crystal & symmetry & functional & heat of formation [eV/atom] \\
\hline
Ti2IrSi5 & C222 & rSCAN & -0.47 \\
HfCoCuAl & Pmm2 & PET-OMat-S (machine-learned potential) & -0.17 \\